crystal & symmetry & functional & mean on site force constant (Cr) [N/m] & mean on site force constant (Sn) [N/m] & mean on site force constant (Te) [N/m] & mean on site force constant (O) [N/m] \\
\hline
Cr2SnTeO8 & Cmmm, #65 & r²SCAN+U & 342 & 442 & 707 & 258 \\